| compound | symmetry | theory | density of states within about 0.4 eV of the Fermi level [states/eV per atom] |
|---|---|---|---|
| Sn3Pb3C4Ge2 | P3m1 | LDA | 0.234 |